DFT results

| compound | symmetry | system | method | remark | result |
|---|---|---|---|---|---|
| orthorhombic Pb2S2SeZn | Cmc21 | (001)-plane biaxial strain: -1% | WC | - | hole conductivity effective mass (directional harmonic mean) 0.727 m0 |
| rhombohedral CaCl3In | R3m | - | WC | - | calculated minimum direct energy gap 3.860 eV |
| BeTe | F-43m | -0.8% biaxial strain in the (111) plane | GGA-PBEsol | - | volume per atom 21.7 Å3/atom |
| tetragonal Te3Zr | P4/mmm | - | revTPSS | doubtful | electronic density of states near the Fermi level (within about 0.2 eV) 0.933 states/eV per atom; ⟨vF⟩ 4.429 10⁵ m/s |
| orthorhombic Cr3Ni | Cmmm | - | GGA-PBEsol | - | lowest ω_opt(Γ) (< 0 if imaginary) -44.45 cm-1 |
| tetragonal IrPtZn6 | P4/mmm | - | SevenNet-l3i5 (machine-learned potential) | without LO-TO splitting | highest phonon wavenumber at q = 0 (without LO–TO splitting) 197 cm-1 |
| orthorhombic GeLa2O7Ti | Cmc21 | [001]–[100] shear strain: +1.5% | r²SCAN | - | strain-induced change in total energy 1.157 meV per atom; stress in shear 1.953 GPa |
| rhombohedral HoNaO2 | R-3m | - | PET-OMat-S (machine-learned potential) | - | volume per atom 14.0 Å3/atom |